Calculated properties

Within BEEF-vdW, IrPtAl2 (Cmme) is found to have a minimum optical phonon frequency ω_min at the Γ point (imaginary modes negative) of 27.20 cm^-1. Within PET-OMat-S (machine-learned potential), thallium bismuth telluride (R3m) is found to have a minimum optical phonon frequency ω_min at the Γ point (imaginary modes negative) of 30.05 cm^-1.